{"formula": "CSi3", "sg": "No. 166", "case": "substitutional phosphorus impurity at the carbon site (PC), 1 out of 8", "xc": "DFT (r2SCAN)", "DOS near EF (about ±0.4 eV) [states/eV per atom]": 0.144}
{"formula": "alpha-Si3N4", "sg": "No. 159", "case": "substitutional carbon impurity at the nitrogen site (CN) (site 4 of 4), 1 out of 16", "xc": "MACE-MPA-0+D3(BJ) (machine-learned potential)", "substitution energy E_sub [eV]": 3.2}
{"formula": "Ni3Sn-type Ni3Zr", "case": "substitutional platinum impurity at the nickel site (PtNi), 1 out of 18", "xc": "DFT (r2SCAN)", "DOS near EF (about ±0.4 eV) [states/eV per atom]": 0.342}
{"formula": "SnCuAg2", "sg": "No. 11", "case": "(010) face, 9.1 Å thin film", "xc": "DFT (PBE)", "DOS near EF (about ±0.2 eV) [states/eV per atom]": 0.265}
{"formula": "WNbS4", "sg": "No. 12", "case": "2D sheet, 2-layer-thick film", "xc": "DFT-LDA", "electron work function [eV]": 6.1}
{"formula": "baddeleyite-type TaNO", "case": "(001) face, 5.2 Å thin film", "xc": "DFT (PBE)", "ionization potential [eV]": 6.4}
{"formula": "ordered WSe0.5Te1.5", "sg": "No. 12", "xc": "rev-vdW-DF2", "average electron effective mass [mₑ]": 0.47}
{"formula": "Mo2S3Se", "sg": "P2/m", "case": "sheet, 2 layers", "xc": "PBE+D3(BJ)", "mh* (harmonic average over directions) [mₑ]": 1.284}
{"formula": "HfZrNbN3", "sg": "I4mm", "xc": "PET-OMat-S (machine-learned potential)", "polycrystalline shear modulus in the Voigt-Reuss-Hill approximation [GPa]": 125.6, "VRH Young's modulus [GPa]": 324.6, "elastic tensor component C11 [GPa]": 446.5, "elastic tensor component C12 [GPa]": 242.8, "elastic tensor component C13 [GPa]": 114.6, "elastic tensor component C33 [GPa]": 513.6}
{"formula": "AgNa3I4", "sg": "No. 215", "xc": "RPBE", "average electron effective mass [mₑ]": 0.36}
{"formula": "ordered RuGe0.5Si0.5", "sg": "No. 4", "xc": "DFT (PBEsol)", "lowest zone-center optical phonon frequency (negative if imaginary) [1/cm]": 135.9}
{"formula": "BiGa", "sg": "No. 129", "case": "(100) face, 7.0 Å thin film", "xc": "BLYP", "DOS near EF (about ±0.2 eV) [states/eV per atom]": 0.572}
{"formula": "ordered Ge1.5Si1.5N4", "sg": "No. 174", "case": "substitutional oxygen impurity at the nitrogen site (ON) (next to 3 Si), 1 out of 16", "xc": "mBJ", "calculated largest gap near EF [eV]": 3.351, "calculated energy of the lowest unoccupied state relative to the highest occupied state [eV]": 0.000}
{"formula": "PbSiGe2", "sg": "No. 160", "case": "(11-20) face, 10.6 Å thin film", "xc": "PET-OMat-S (machine-learned potential)", "γ_surf [J/m²]": 0.5}
{"formula": "SrHBr", "sg": "No. 129", "case": "(100) face, 6.3 Å thin film", "xc": "PET-OMAD-S (machine-learned potential)", "γ_surf [J/m²]": 0.5}
{"formula": "Nb4CN3", "sg": "No. 8", "case": "neutral niobium monovacancy (VNb) (next to 1 C and 5 N), calculated in a cell of 24 atoms", "xc": "DFT (PBE)", "DOS near EF (about ±0.4 eV) [states/eV per atom]": 0.362}
{"formula": "β-PbF2", "case": "substitutional sulfur impurity at the fluorine site (SF), 1 out of 16", "xc": "mBJ", "net spin magnetization integrated over the cell [μ_B]": 1, "largest local magnetic moment (spin contribution) [μ_B]": 0.473}
{"formula": "AlGa2NP2", "sg": "No. 156", "case": "(11-20) face, 3.6 Å thin film", "xc": "MACE-MPA-0 (machine-learned potential)", "γ_surf [J/m²]": 0.4}
{"formula": "NbLi3Te3S", "sg": "No. 160", "xc": "DFT (PBE)", "E_f [eV atom⁻¹]": -0.9}
{"formula": "GaAl2P2As", "sg": "No. 156", "case": "(11-20) face, 3.9 Å thin film", "xc": "SCAN", "remark": "doubtful: it includes the strain energy of another functional's geometry", "γ_surf [J/m²]": 0.7}
{"formula": "ordered GaSe0.25S0.75", "sg": "No. 156", "case": "substitutional arsenic impurity at the selenium site (AsSe), -2.4% (0001) epitaxial strain, dopant fraction 1/4", "xc": "r2SCAN+D3(BJ)", "remark": "doubtful: the moment doesn't fit the electron count, so bands are partly filled on this k-mesh", "net spin magnetization integrated over the cell [μ_B]": 0.556, "largest local magnetic moment (spin contribution) [μ_B]": 0.130}
{"formula": "GaAlNP", "sg": "Pmm2", "case": "Si substituting for P, 1 in 8", "xc": "MACE-MPA-0 (machine-learned potential)", "remark": "doubtful: it relaxed to a cell whose proportions differ from the given one's by over 8%", "substitution energy E_sub [eV]": 1.6}
{"formula": "NbTaLiNaO6", "sg": "No. 146", "xc": "DFT-LDA", "density ρ [g/cm3]": 5.788, "average nearest-neighbor distance [Å]": 1.962, "unit-cell edge length a [Å]": 5.238, "unit-cell parameter c [Å]": 14.48, "average distance between Nb and its 6 nearest neighbours [Å]": 1.989, "average distance between Ta and its 6 nearest neighbours [Å]": 1.993}
{"formula": "AlGa2As3", "sg": "No. 44", "case": "(010) face, 18.1 Å thin film", "xc": "DFT (r2SCAN)", "remark": "doubtful: it includes the strain energy of another functional's geometry", "γ_surf [J/m²]": 0.7}